rhombohedral polonium(10-11) surface, 13.1 Å film by HSE06 → calculated band gap 0.0 eV; vs experiment: bulk Po (β, simple rhombohedral, R-3m): band gap = 0 eV (metallic, no gap)
cubic Sr2RuH6(110) surface [Fm-3m], 10.6 Å film by LDA → ionization energy 3.9 eV
hexagonal YCu3Al2 [P6/mmm], neutral N at an interstitial site, 36-atom cell by r²SCAN+SOC → density of states within about 0.4 eV of the Fermi level 0.382 states/eV per atom
trigonal Au3In4Sn2 [P-3m1], neutral vacant Sn site, 36-atom cell by PBEsol → density of states within about 0.4 eV of the Fermi level 0.369 states/eV per atom
Zr4CoNi [I422], neutral Zr vacancy, 24-atom cell, from the pure elements by r²SCAN+rVV10 → formation energy 2.7 eV
orthorhombic ZrTiSi2(100) surface [Pmn2_1], 5.6 Å film by MACE-MPA-0 (machine-learned potential) → surface energy 1.9 J/m²
tetragonal TiMo5Ir2 [P-4m2], neutral vacant Ti site, 32-atom cell, from the pure elements by PET-OMat-S (machine-learned potential) → formation energy 3.3 eV
Fr3Cu3As2 [R-3m], C substituting for As, 1 in 8 by LDA (remark: doubtful: it includes the strain energy of another functional's geometry) → substitution energy 3.5 eV
monoclinic HfZr2O [C2/c] by r2SCAN → volume 18 Å³ per atom
Ge8SiC [Imm2] by r²SCAN+rVV10 → density of states within about 0.4 eV of the Fermi level 0.071 states/eV per atom
tetragonal Fe2CoPd3(101) surface [P4/mmm], 10.3 Å film by r2SCAN → surface energy 1.9 J/m²
Pt3Ag2 [R-3m], (10-11) surface, 9.6 Å film by PBEsol → work function 5.2 eV
tetragonal Rb2TiCl4Br2 [I4/mmm] by HSE06 → lattice constant a 7.320 Å, lattice constant c 10.43 Å
A15 V3Co, Nb at the Co position, 1 in 8 by r2SCAN → density of states within about 0.4 eV of the Fermi level 0.929 states/eV per atom
orthorhombic Ca3ZnO4 [Pmn2_1] by DD-r²SCANH → calculated widest gap near the Fermi level 5.335 eV, calculated gap between filled and empty levels 5.335 eV
Nb2Sn3S7Se3 [Cm] by r²SCAN+D3(BJ) → formation energy -0.7 eV per atom
trigonal KGeO6I [P312], neutral vacant O site, 27-atom cell by DD-RSH-CAM+SOC → calculated widest gap near the Fermi level 5.926 eV, calculated gap between filled and empty levels 5.926 eV
tetragonal MgPd4Zn2Ga [P4/mmm], neutral Ga antisite on the Zn site (next to 4 Mg and 8 Pd), 32-atom cell by PBEsol → density of states within about 0.4 eV of the Fermi level 0.309 states/eV per atom
BaPdInGa [R3m], (11-20) surface, 8.9 Å film by optB88-vdW → work function 2.8 eV
orthorhombic Ti5Ni3Pd3Al [Imm2] by r2SCAN → density 7.401 g/cm³, mean distance to the nearest neighbour 2.580 Å, lattice constant a 4.148 Å, lattice constant b 12.20 Å, lattice constant c 6.751 Å, mean distance from Ni to its 13 nearest neighbours 2.770 Å
orthorhombic LiSc2NbN4 [Fmm2] by HSE06 → calculated widest gap near the Fermi level 1.650 eV, calculated gap between filled and empty levels 1.650 eV
beta-cristobalite silicon dioxide [I-42d], Pd at the Si position, 1 in 16 by PBEsol+SOC → net spin moment of the cell 1.985 μB, largest spin moment on one atom 0.869 μB, largest orbital moment on one atom, in size 0.019 μB
orthorhombic BaCo2Ga5(100) surface [Immm], 4.0 Å film by r²SCAN+rVV10 → density of states within about 0.2 eV of the Fermi level 0.600 states/eV per atom
trigonal Ru3Pt2Ni [P3m1] by PBEsol → lowest optical phonon at the zone centre (negative if imaginary) 60.52 cm⁻¹
trigonal Al3NiPt [P3m1] by GAM → density of states within about 0.4 eV of the Fermi level 0.264 states/eV per atom, energy of mixing from Al3Ni2 and Al3Pt2 in the P-3m1 structure 5.779 meV/atom
monoclinic Y2Cu3AlGa [Cm] by HSE06 → volume 18 Å³ per atom
monoclinic Y2Cr2CSi2(100) surface [C2/m], 4.3 Å film by r2SCAN → calculated band gap 0.0 eV
orthorhombic In7NP3As3 [Imm2], Ga at the In position (site 7 of 7), 1 in 14 by HSE06 (remark: doubtful: it includes the strain energy of another functional's geometry) → substitution energy -0.3 eV
laurionite-type HPbOI(010) surface, 4.2 Å film by sX-LDA → calculated smallest direct gap 3.058 eV
MnFe3Ni [I4mm], (110) surface, 7.9 Å film by SOGGA (remark: doubtful: it includes the strain energy of another functional's geometry) → surface energy 2.8 J/m²
Rb2SnZn2Te4 [C2/m] by PET-MAD-S 1.6 (machine-learned potential) → volume 34 Å³ per atom
cubic Sc2PdAg [Fm-3m], neutral Sc antisite on the Pd site, 32-atom cell, from the pure elements by r²SCAN+SOC → formation energy 2.5 eV